First-principles data

Ba3GaO4F [I4/mcm] was studied in r²SCAN (remark: doubtful), where its effective mass of electrons equals 0.43 m_0.
Within GGA-PBEsol, Sr3SiH2 [Cmcm] (remark: doubtful: the gap is so narrow that the bands may be inverted) is found to have an effective mass of electrons of 0.15 m_0.
Zr4TiMg5 [P4/mmm] was studied in r²SCAN, where its ΔH_f equals 0.1 eV per atom.
demicheleite-(Cl) (BiSCl) was studied in PBEsol+D3(BJ), where its effective mass of electrons equals 0.70 m_0.
Within HSE06+D3(BJ), C14H14N4S6 [P-1] is found to have a volume of 11 Å³ per atom.
GaAl3N2Sb2 [Pm] was studied in rev-vdW-DF2, where its unit-cell parameter a equals 5.293 Å, its lattice constant b equals 3.110 Å, its length of lattice vector c equals 8.984 Å, its calculated density equals 4.741 g/cm3, its average nearest-neighbour interatomic distance equals 2.117 Å and its β angle of the conventional unit cell equals 90.45 degrees.
Within HSE, SrPdO3 [P6_3/mmc] (lattice fixed to that of BaPdO3) is found to have an effective mass of electrons of 1.00 m_0.
Within MACE-MPA-0 (machine-learned potential), Sr2In6Ga [P-3m1] (on the lattice of Sr2In6Sn) is found to have a K_0 of 23 GPa.
Mn2Ga3 [P-3m1] ((0001) in-plane biaxial strain of -1.2%) was studied in GGA-PBEsol, where its volume equals 14 Å³ per atom.
Ba2CaAu [Pmmn] ((100) in-plane biaxial strain of -1.6%) was studied in PET-OMAD-S (machine-learned potential), where its volume equals 42 Å³ per atom.
Within PET-OMat-S (machine-learned potential), Ti2MnIr2PdSn2 [P-4m2] is found to have a frequency of the lowest Γ-point optical mode (negative values denote imaginary frequencies) of 66.28 1/cm.
Within rVV10, BaGe3Te4 [Pm] is found to have a volume of 33 Å³ per atom.